Simulation summary

DFT (PBEsol) run on rhombohedral ZnAgAu2 in R-3m, rhombohedral finished: resistivity times mean free path, ρλ (mean over directions) = 9.473 10⁻¹⁶ Ω m², resistivity times mean free path, ρλ (in the basal plane) = 9.537 10⁻¹⁶ Ω m², resistivity times mean free path, ρλ (along c) = 9.347 10⁻¹⁶ Ω m², Poisson's ratio (Hill average) = 0.407, longitudinal speed of sound in a polycrystal = 3.517 km/s, transverse speed of sound in a polycrystal = 1.390 km/s